Simulation summary

Ga dangling bond (backed by two As and one O) with Si in place of the Ga near the interface of Al2O3 on cation-terminated In0.5Ga0.5As(001), interface 1 (cation-terminated upper (001) face of In0.5Ga0.5As under Al2O3), 0.4 Å into In0.5Ga0.5As by r²SCAN (remark: one site in one model; one charge is only metastable; the defect moves or rebonds away from this site; the same calculation in HSE06 missed its lab check) -> E_t − E_v (+2/+1), In0.5Ga0.5As -0.12 eV